{"formula": "ordered Ga0.4Al0.6As0.6Sb0.4", "sg": "No. 1", "case": "neutral Al-on-Sb antisite (next to 3 Al and 1 Ga), supercell size: 30 atoms", "xc": "DFT (PBE)", "remark": "doubtful", "net spin moment of the cell [μB]": 0.165, "largest spin moment on one atom [μB]": 0.011}